{"compound": "CaZnAs", "space_group": "#12", "method": "DFT (r2SCAN)", "average volume per atom [Å³/atom]": 21}